Computed values

crystal; symmetry; case; functional; remark; result
tetragonal Au-Ag compound Au5Ag4; I4/mmm; -; HSE12s; -; density of states within about 0.2 eV of the Fermi level 0.226 states/eV per atom
rhombohedral PtPdAgB (platinum palladium silver boride); R3m; (11-20) surface, film thickness 9.2 Å; r²SCAN; -; density of states within about 0.2 eV of the Fermi level 0.301 states/eV per atom
La-Au compound LaAu2; -; (110) thin film, thickness ≈ 8 Å, Pt substituted for the outermost Au; PBEsol; -; density of states within about 0.2 eV of the Fermi level 0.555 states/eV per atom
tetragonal Y-Co-Al compound Y2CoAl(110) surface; P4/mmm; film thickness 7.2 Å; WC; -; "density of states within about 0.2 eV of the Fermi level 0.948 states/eV per atom; spin polarisation near the Fermi level -12.30 %; largest spin moment on one atom 1.083 μB"
hexagonal V-W compound V2W(10-10) surface; P63/mmc; film thickness 8.5 Å; LDA; -; density of states within about 0.2 eV of the Fermi level 1.000 states/eV per atom
tetragonal ordered W0.5Mo0.5Ge2(110) surface; P4/mmm; film thickness 7.0 Å; r2SCAN+SOC; -; density of states within about 0.2 eV of the Fermi level 0.678 states/eV per atom
rhombohedral Au-Ag compound Au7Ag6(10-11) surface; R-3m; film thickness 13.9 Å; MVS; doubtful: the k-mesh, or the interpolation on it, may be too coarse; density of states within about 0.2 eV of the Fermi level 0.257 states/eV per atom
Sn2Te2Se; R-3m; -; rVV10; -; "density of states within about 0.2 eV of the Fermi level 0.510 states/eV per atom; shear modulus (Hill average) 7.57 GPa; Young's modulus (Hill average) 21.30 GPa; elastic constant C11 60.71 GPa; elastic constant C12 29.71 GPa; elastic constant C13 29.59 GPa"
Ti-Nb compound Ti7Nb3; -; (100) thin film, ca. 13 Å thick, in the ordered crystal's own setting, outermost Ti sites occupied by Ta; r²SCAN; -; density of states within about 0.2 eV of the Fermi level 1.445 states/eV per atom
monoclinic Mo-Ir-Cu-Al compound MoIr4Cu3Al4(100) surface; C2; film thickness 8.1 Å; r²SCAN; -; density of states within about 0.2 eV of the Fermi level 0.525 states/eV per atom
orthorhombic ordered HfTa0.5Nb0.5Ge(001) surface; Immm; film thickness 14.7 Å; r2SCAN+SOC; -; density of states within about 0.2 eV of the Fermi level 0.496 states/eV per atom
tetragonal Ti-Ta compound Ti8Ta(110) surface; I4/mmm; film thickness 12.2 Å; vdW-DF-C09; -; density of states within about 0.2 eV of the Fermi level 1.974 states/eV per atom
IrNi5; P-62m; (10-10) surface, 11.3 Å film; HSE03; -; "density of states within about 0.2 eV of the Fermi level 0.288 states/eV per atom; spin polarisation near the Fermi level -12.43 %; largest spin moment on one atom 1.294 μB"
tetragonal V-Co-Al compound VCo4Al5; P4/mmm; -; HSE06; -; density of states within about 0.2 eV of the Fermi level 0.257 states/eV per atom
trigonal Mg-Pd-Sn compound Mg2Pd3Sn(11-20) surface; P-3m1; film thickness 11.3 Å; MS0; -; density of states within about 0.2 eV of the Fermi level 0.403 states/eV per atom
tetragonal Sc-Hf-Au compound ScHfAu4(110) surface; P4/mmm; film thickness 9.9 Å; r2SCAN+D3(BJ); doubtful: the k-mesh, or the interpolation on it, may be too coarse; density of states within about 0.2 eV of the Fermi level 0.535 states/eV per atom
orthorhombic Nb-W-Mo compound Nb2W2Mo; Fmm2; -; BEEF-vdW; -; density of states within about 0.2 eV of the Fermi level 0.555 states/eV per atom
hexagonal BaIrO3 (barium iridium oxide); P63mc; (10-10) surface, film thickness 4.9 Å; HSE06; -; density of states within about 0.2 eV of the Fermi level 0.283 states/eV per atom
tetragonal Hf-Ta-Rh compound Hf3TaRh2; P4/mmm; -; r²SCAN; -; density of states within about 0.2 eV of the Fermi level 0.605 states/eV per atom
tetragonal Ta-Nb-Mn compound Ta3Nb4Mn(110) surface; P4/mmm; film thickness 9.1 Å; r²SCAN; doubtful: the cells may be in different spin or electronic states, so their differences needn't come from the stated change; density of states within about 0.2 eV of the Fermi level 1.072 states/eV per atom
tetragonal Ba-Ca-Ag compound Ba4CaAg(110) surface; P4/mmm; film thickness 8.7 Å; r²SCAN; -; density of states within about 0.2 eV of the Fermi level 1.384 states/eV per atom
trigonal Si3CGe2(11-20) surface; P3m1; film thickness 7.3 Å; rev-vdW-DF2; -; density of states within about 0.2 eV of the Fermi level 0.173 states/eV per atom
tetragonal La-Au-Zn compound LaAu2Zn2(100) surface; I4/mmm; film thickness 4.1 Å; r²SCAN; doubtful; density of states within about 0.2 eV of the Fermi level 0.714 states/eV per atom
MAX-phase V2GaC(10-10) surface; -; film thickness 5.0 Å; PBEsol; -; density of states within about 0.2 eV of the Fermi level 0.759 states/eV per atom
monoclinic Ni-Cu-Sn compound NiCu2Sn4; C2/m; -; HSEsol; -; density of states within about 0.2 eV of the Fermi level 0.269 states/eV per atom
tetragonal Hf-Ti-Cu compound HfTiCu(110) surface; I4mm; film thickness 6.4 Å; PBEsol; -; density of states within about 0.2 eV of the Fermi level 1.477 states/eV per atom
monoclinic Ca2W2N5 (calcium tungsten nitride); C2/m; -; HSE06; -; density of states within about 0.2 eV of the Fermi level 0.117 states/eV per atom
ScHfAg; Pnma; (001) surface, 18.1 Å film; WC; -; density of states within about 0.2 eV of the Fermi level 1.525 states/eV per atom
NaNdO2; I41/amd; (001) surface, 5.3 Å film; PBEsol+SOC; -; "density of states within about 0.2 eV of the Fermi level 2.274 states/eV per atom; largest spin moment on one atom 2.811 μB; largest orbital moment on one atom, in size 2.744 μB"
orthorhombic Sr-Ag-In compound Sr3AgIn(001) surface; Cmcm; film thickness 11.3 Å; r²SCAN; doubtful; density of states within about 0.2 eV of the Fermi level 0.924 states/eV per atom
hexagonal La-Au-In compound LaAu2In(11-20) surface; P63/mmc; film thickness 12.0 Å; r2SCAN+D4+SOC; -; density of states within about 0.2 eV of the Fermi level 0.641 states/eV per atom
Ti2In; P63/mmc; (11-20) surface, 4.7 Å film; PBEsol; -; density of states within about 0.2 eV of the Fermi level 2.277 states/eV per atom